DFT results

rev-vdW-DF2 run on Zr2Ti4CuAgN2 (I4/mmm) (remark: doubtful: it includes the strain energy of another functional's geometry) finished: formation energy referenced to the P4/mmm phases of ZrTi₂AgN and ZrTi₂CuN = 4.255 meV/atom